First-principles data

According to PBEsol on rescaled r2SCAN geometries, C trapped at a vacancy of Si in Mo3Si (Pm-3n) (remark: not checked against measurements) has a log₁₀(N_vac/N_host) for a trapped C fraction of 0.5 at T = 100 °C of -39.4, a log₁₀(N_vac/N_host) for a trapped C fraction of 0.5 at T = 400 °C of -22.5 and a log₁₀(N_vac/N_host) for a trapped C fraction of 0.5 at T = 800 °C of -14.6.